Computed values

Q: What does r²SCAN give for SnGa₄ [C2/m] (remark: metallic, and in good metals electrons carry most of the heat)?
A: The Pugh's ratio B/G is 3.96, the longitudinal sound velocity v_L is 3.37 km s⁻¹, the transverse wave speed c_T is 1.46 km s⁻¹, the average sound velocity is 1.65 km s⁻¹, the Debye temperature is 178 K and the glass limit of κ_lat is 0.46 W/(m·K).